Q: What does revTPSS give for the (11-20) surface plane of Pb4SnSSe4 (R3m, #160) (6.4 Å thick)?
A: The electron affinity is 3.82 eV.

Q: What does HISS+SOC give for the (0 1 0) surface plane of MgCd2STe2 (Cm, #8) (8.8 Å thick)?
A: The electron affinity is 3.43 eV.

Task: estimate the DFT (LDA) result for a neutral Te-on-Se antisite (site 2 of 2) in a sheet of Mo4S5Se2Te (36-atom cell) (remark: doubtful).
Answer: electron affinity 4.03 eV

Q: What does DFT-HSE06 give for the (1 0 0) surface plane of CsRbPdSe2 (Imm2, #44) (7.6 Å thick)?
A: The electron affinity is 1.92 eV.